First-principles data

| Formula | Symmetry | Case | Functional | Remark | Result |
|---|---|---|---|---|---|
| (110)-oriented HfMoO4 surface | I41/amd, tetragonal | 7.0 Å slab | GGA-PBEsol | doubtful: two programs disagree under PBEsol | magnetic moment 0.3 μB per atom |
| Bi2Se3O10 | C2/c | Mg substituting for Bi, 1 in 4 | r2SCAN meta-GGA | - | calculated widest gap near the Fermi level 3.841 eV; calculated gap between filled and empty levels 0.223 eV |
| Li2CaBr4 | C2/m | (110) surface, 4.0 Å film | HISS | - | calculated smallest direct gap 5.965 eV |
| MgGeP2O8 | C2/m, monoclinic | neutral interstitial H atom (H(i)), 48-atom supercell, elemental reference states | PET-OMat-S (machine-learned potential) | - | formation energy -0.1 eV |
| (10-10)-oriented In5Sn surface | R32, rhombohedral | 6.6 Å slab | HSE06 hybrid DFT | doubtful: it includes the strain energy of another functional's geometry | surface energy 0.3 J/m² |
| NaTi5Se8 | C2/m, monoclinic | neutral Se self-interstitial (Se(i)), 28 atoms per supercell | r2SCAN-L | - | density of states within about 0.4 eV of the Fermi level 0.682 states/eV per atom |
| Ba6IrPt | R-3 | (11-20) surface, 11.4 Å film | vdW-DF-cx | - | work function 2.4 eV |
| MgMoN2 | P63/mmc | Fe substituting for Mo, 1 in 8 | GGA-PBEsol | - | substitution energy 3.8 eV |
| YPdGe2 | C2/m, monoclinic | Au atom occupying a Pd lattice site (Au(Pd)), 1-in-8 replacement | DFT-LDA | doubtful: it includes the strain energy of another functional's geometry | substitution energy 1.0 eV |
| YRuGa5 | P4/mmm, tetragonal | Fe atom occupying a Ru lattice site (Fe(Ru)), 1-in-4 replacement | r2SCAN meta-GGA | - | lattice constant a 4.261 Å; lattice constant c 6.856 Å; mean distance from the doped site to its 8 nearest neighbours 2.447 Å; change in volume per atom -1.270 % |
| Pb2AlTaO6 | R-3 | Ge substituting for Al, 1 in 4 | GGA-PBEsol | doubtful | substitution energy 5.5 eV |
| HfSn2S3Se3 | R3, rhombohedral | 2D form, 3 layers thick | DFT-LDA | doubtful | ionization energy 6.0 eV |
| (100)-oriented Nb2RuSi2 surface | P4/mbm, tetragonal | 12.1 Å slab | rev-vdW-DF2 | - | work function 4.5 eV |
| (100)-oriented ordered Cd0.6Zn0.4S surface | C2, monoclinic | 8.9 Å slab | HISS | - | calculated smallest direct gap 2.758 eV |
| (100)-oriented Sc4CS3 surface | I4/mmm, tetragonal | 12.6 Å slab | r2SCAN meta-GGA | - | density of states within about 0.2 eV of the Fermi level 0.427 states/eV per atom |
| (010)-oriented MoIr5 surface | C2/m, monoclinic | 7.7 Å slab | r2SCAN+D3(BJ)-ATM | - | calculated band gap 0.0 eV |
| NiOsAl4B4 | P4/m | - | PBEsol+DMFT | - | largest lasting moment of a d shell in the paramagnet 0.036 μB; largest instantaneous moment of a d shell 1.012 μB; mass enhancement of the quasiparticles 1.038 |
| (10-10)-oriented Cu4Zn3Al2 surface | P-3m1, trigonal | 7.2 Å slab | r2SCAN meta-GGA | doubtful: the cells may differ in a second way, such as a distortion that only some of them made, so their differences needn't come from the stated change | work function 4.4 eV |
| Sr2ZrAlO6 | I4/mmm, tetragonal | N atom occupying an O lattice site (N(O)), 1-in-18 replacement | GGA-PBEsol | - | substitution energy 5.0 eV |
| ordered InAs0.875Sb0.125 | I-42m, tetragonal | neutral As vacancy (V(As)) (site 2 of 3), 32-atom supercell, elemental reference states | r2SCAN+D3(BJ) | - | formation energy 3.0 eV |
| NaBi2TaO6 | R3, rhombohedral | - | HSE03 | - | calculated widest gap near the Fermi level 4.158 eV; calculated gap between filled and empty levels 4.158 eV |
| (010)-oriented TiCoSi surface | P21/m, monoclinic | 3.6 Å slab | vdW-DF2 | - | calculated band gap 0.0 eV |
| GaAl2C | P63/mmc, hexagonal | - | GGA-PBEsol | - | volume 13 Å³ per atom |
| MoRh4 | I4/mmm | - | PET-OMat-S (machine-learned potential) | - | shear modulus (Hill average) 131.0 GPa; Young's modulus (Hill average) 332.6 GPa; elastic constant C11 444.5 GPa; elastic constant C12 98.69 GPa; elastic constant C13 173.6 GPa; elastic constant C33 379.1 GPa |
| SrMnSi | - | (100)-oriented film, thickness ≈ 10 Å, indices referred to the ordered cell | GGA-PBEsol | - | density of states within about 0.2 eV of the Fermi level 0.676 states/eV per atom; spin polarisation near the Fermi level -20.06 %; largest spin moment on one atom 2.407 μB |
| TaPd14Cu | P4/mmm, tetragonal | neutral Cu-on-Pd antisite (Cu(Pd)) (site 3 of 5), 32 atoms per supercell | HSE06 hybrid DFT | - | density of states within about 0.4 eV of the Fermi level 0.609 states/eV per atom |
| Ti2Ag3AuGa2 | P4mm, tetragonal | - | HSE06 hybrid DFT | - | calculated band gap 0.0 eV |
| MoGeSi | P4/nmm | - | r2SCAN meta-GGA | - | density of states within about 0.4 eV of the Fermi level 0.124 states/eV per atom |
| Hf2MoRu | P4/mmm | (110) surface, 4.6 Å film | GGA-PBEsol | - | density of states within about 0.2 eV of the Fermi level 1.060 states/eV per atom |
| Au4InGa2 | R-3m, rhombohedral | - | HSE06 hybrid DFT | - | calculated band gap 0.0 eV |
| Ca2HfPbO6 | P21/c | - | HSE06 hybrid DFT | - | formation energy -2.6 eV per atom |
| BaYAg2 | P4/mmm | (110) surface, 8.0 Å film | DFT-LDA | doubtful: it includes the strain energy of another functional's geometry | surface energy 1.0 J/m² |